Simulation summary

Crystal & Symmetry & Case & Theory & Remark & Surface energy [J/m2] & expt. \\
\hline
LuScNi2Sb2 & R3m & (11-20) surface, 6.5 Å film & SevenNet-l3i5+D3(BJ) (machine-learned potential) & - & 1.66 & - \\
Mg$_2$Si (magnesium silicide) & Fm$\bar{3}$m & (110) slab, t$_{film}$ = 11.2 Å & PET-OMAD-S (machine-learned potential) & - & 0.89 & - \\
CSi$_9$ (100) & Imm2 & t$_{film}$ = 7.3 Å & Tersoff (force field) & - & 1.25 & - \\
ordered Sn$_{0.5}$Si$_{0.5}$O$_2$ (110) & C222$_1$ & t$_{film}$ = 15.3 Å & MACE-MPA-0+D3(BJ) (machine-learned potential) & - & 0.57 & - \\
ordered TiGe$_{0.5}$Si$_{1.5}$ (100) & C2 & t$_{film}$ = 6.3 Å & DFT (PBEsol) & - & 1.98 & - \\
CsInO$_2$ (11$\bar{2}$0) & P6$_3$/mmc & t$_{film}$ = 3.4 Å & DFT (PBEsol) & - & 0.25 & - \\
awaruite (FeNi$_3$) & - & (111) slab, t$_{film}$ = 8.1 Å & PW91 & doubtful: it includes the strain energy of another functional's geometry & 1.96 & - \\
BiSb$_3$SeTe$_5$ (010) & Cm & t$_{film}$ = 4.3 Å & DFT (PBE) & - & 0.14 & - \\
ordered Cs$_{0.5}$Li$_{0.5}$Br (100) & P4/nmm & t$_{film}$ = 7.8 Å & PET-MAD-S 1.6 (machine-learned potential) & - & 0.20 & - \\
TiO2-II & Pbcn & (010) surface, 11.0 Å film & DFT (PBEsol) & - & 1.01 & TiO2 (rutile, P42/mnm): mean surface energy = 2.2 J/m² (surface enthalpy) \\
ordered Cd$_{0.5}$Hg$_{0.5}$S (11$\bar{2}$0) & P3m1 & t$_{film}$ = 6.3 Å & DFT (PBE) & - & 0.25 & - \\
MoNTi (110) & I4$_1$md & t$_{film}$ = 4.4 Å & DFT (LDA) & doubtful: it includes the strain energy of another functional's geometry & 3.15 & - \\
RuNiSi4 & P4/mmm & (101) surface, 12.7 Å film & MACE-MPA-0 (machine-learned potential) & - & 1.05 & - \\
As$_2$Ru$_2$Sr (100) & I4/mmm & t$_{film}$ = 6.2 Å & PET-OMat-S (machine-learned potential) & - & 1.28 & - \\
S-phase Al$_2$CuMg (010) & - & t$_{film}$ = 4.6 Å & PET-OMat-S (machine-learned potential) & - & 0.96 & - \\
vacancy-ordered double perovskite Cs2PbCl6 & Fm-3m & (110) surface, 3.8 Å film & DFT (PBE) & - & 0.09 & - \\
ZnSiO$_3$ (zinc metasilicate) & C2/m & (100) slab, t$_{film}$ = 5.9 Å & DFT (PBE) & - & -0.45 & - \\
KFe2As2 & I4/mmm & (101) surface, 7.2 Å film & CHGNet 0.3.0 (machine-learned potential) & - & 0.56 & - \\
wurtzite AlN & P63mc & (10-10) surface, 10.8 Å film & DFT (PBEsol) & - & 2.31 & - \\
orthorhombic tridymite (SiO2) & C2221 & (110) surface, 13.2 Å film & SevenNet-0 (machine-learned potential) & - & 1.69 & SiO2 (phase not stated): mean surface energy = 0.307 J/m² (silica) \\
As$_2$CaZn$_2$ (11$\bar{2}$0) & P$\bar{3}$m1 & t$_{film}$ = 8.4 Å & DFT (PBE) & - & 0.60 & - \\
MoNbSi$_4$ (100) & Cmmm & t$_{film}$ = 9.2 Å & DFT (PBEsol) & doubtful: it includes the strain energy of another functional's geometry & 2.31 & - \\
Al$_4$CuPt (100) & I422 & t$_{film}$ = 9.1 Å & DFT (PBE) & doubtful: it includes the strain energy of another functional's geometry & 1.33 & - \\
CoNi2Al3 & P-3m1 & (10-10) surface, 3.5 Å film & DFT (LDA) & doubtful: it includes the strain energy of another functional's geometry & 2.47 & - \\
In2Al3Sb5 & R3m & (11-20) surface, 4.5 Å film & r²SCAN+D4 & doubtful: it includes the strain energy of another functional's geometry & 0.52 & - \\
ordered CoAs$_{0.5}$Sb$_{0.5}$ (010) & Cm & t$_{film}$ = 16.4 Å & DFT (PBEsol) & - & 1.40 & - \\
HfPtSi (010) & Pnma & t$_{film}$ = 5.9 Å & PET-OMat-S (machine-learned potential) & - & 2.11 & - \\
ordered Mg$_{0.5}$Zn$_{0.5}$Se (11$\bar{2}$0) & R3m & t$_{film}$ = 8.2 Å & PBEsol+D3(BJ) & doubtful: it includes the strain energy of another functional's geometry & 0.66 & - \\
Sc3Al2N5 & C2/m & (100) surface, 10.4 Å film & PET-MAD-S 1.6 (machine-learned potential) & - & 2.16 & - \\
trigonal tellurium (0001) & P3$_1$21 & t$_{film}$ = 4.0 Å & DFT (PBEsol) & - & 0.61 & - \\
PbSe$_3$Sn$_2$ (11$\bar{2}$0) & P$\bar{3}$m1 & t$_{film}$ = 6.4 Å & PET-MAD-S 1.6 (machine-learned potential) & - & 0.54 & - \\
Rb$_2$O (dirubidium oxide) & R$\bar{3}$m & (10$\bar{1}$1) slab, t$_{film}$ = 10.9 Å & DFT (PBE) & - & 0.16 & - \\